AM05 run on cubic MoMgSrBaO₆ (space group F4̄3m) finished: volume = 12.7 Å³ per atom
GGA-PBEsol run on rhombohedral AgGeP (space group R3m) finished: volume = 21.7 Å³ per atom